| Crystal | Space group | Functional | Average volume per atom [Å³ per atom] |
|---|---|---|---|
| NiIr2O5 | Cmcm | r²SCAN+U | 11.9 |